DFT-LDA gives SrCaHf2O6 in I-42m, No. 121 (remark: without LO-TO splitting) a highest-frequency Γ mode without LO–TO splitting of 844 1/cm. PET-OMat-S (machine-learned potential) gives RuFe3C4 in R3, No. 146 a bulk modulus of 202 GPa. r²SCAN gives ordered Hf0.25Zr0.75N in C2/m, No. 12 (+0.8% strain applied along the [010] axis) a longest Zr bond length in the first coordination shell of 2.327 Å and a mean transverse strain ε_trans of -0.219 %. r²SCAN predicts that In8O8STe3 in P4/mmm, No. 123 has a theoretical band gap of 0.00 eV. PW91 predicts that HfTi2SiO8 in Pmm2, No. 25 has a hole eff. mass (directional harmonic avg.) of 1.909 m0. SevenNet-0 (machine-learned potential) predicts that ordered W0.6Mo0.4C in Cm, No. 8 has a mean atomic volume of 10.5 Å³ per atom. PBEsol0 gives LiCuO2 in C2/m, No. 12 a theoretical band gap of 3.00 eV. r²SCAN predicts that Ga3SbN4 in Cm has an E_form of -0.10 eV per atom. GGA-PBE predicts that YZnGaO4 in R3m, No. 160 (+1.6% equibiaxial strain in (10-10)) has a mean atomic volume of 13.0 Å³ per atom. PBE+D3(BJ) gives SnBi2Sb2Te7 in P-3m1, No. 164 (external pressure of 0.5 GPa) a lowest zone-center optical phonon frequency (negative if imaginary) of 21.80 1/cm. GGA-PBEsol gives Mn2InB2 in Cmmm, No. 65 a mean atomic volume of 10.2 Å³ per atom. DFT-LDA predicts that ordered W0.25Mo0.75Te2 in Pmm2, No. 25 (remark: doubtful) has an electron band mass of 0.49 m0. GGA-PBE gives HfSi3O8 in C2, No. 5 a mean atomic volume of 18.3 Å³ per atom. LAK gives Sr2CuO3 (distrontium cuprate) in Immm, No. 71 (remark: doubtful: it includes the strain energy of another functional's geometry) an E_form of -2.37 eV per atom. SCAN gives Ba2LaRu3O9 in P-3m1, No. 164 (remark: doubtful: the run may have ended in a false, metastable or unconverged electronic or spin state) a net magnetic moment μ of 0.00 μB per atom. r²SCAN predicts that fcc Ir in Fm-3m has an elastic constant C44 of 274.9 GPa. In the lab, it shows a C44 of 262 GPa (fcc).